We ran PW91 on Ga3AlAs2PSb in Pm (remark: doubtful: the gap is so narrow that the bands may be inverted) and found that its hole effective mass (harmonic mean over directions) is 0.301 m₀.
We ran PBE on a neutral Pd-on-As antisite (5-fold site) in As2 Pd2 Sr1 in P4/nmm (calculated in a cell of 30 atoms) and found that its density of states within about 0.4 eV of the Fermi energy is 0.491 states/eV per atom.
When Se substituting for P in InAlPSb in R3m (1 in 7) is calculated with PBE+D3, the density of states within about 0.4 eV of the Fermi energy is 0.152 states/eV per atom.
We ran HSE06@PBE on the (1 1 0) zinc-blende SiGe surface (H-terminated 17.7 Å slab) and found that its electron affinity is 3.3 eV.
When Ge3 N8 Si2 Sn1 in Pm is calculated with optB86b-vdW, the electron effective mass m* is 0.30 m₀.
When Ge1 O8 Si2 Sn1 in Pm is calculated with PBEsol, the average distance between Ge and its 6 nearest neighbours is 1.897 Å and the average distance between Sn and its 6 nearest neighbours is 2.021 Å.
We ran PBE on the (0 0 1) iron monoboride surface in Cmcm (d_slab = 7.4 Å) and found that its mean NN distance is 1.940 Å, its extent of the slab's atomic coordinates along the surface normal is 5.808 Å and its closest atom–atom distance is 1.777 Å.
When Sb substituting for Bi in NiAs-type platinum monobismuthide (sublattice concentration 1/16) is calculated with PBE (remark: doubtful: it includes the strain energy of another functional's geometry), the substitution energy E_sub is -0.2 eV.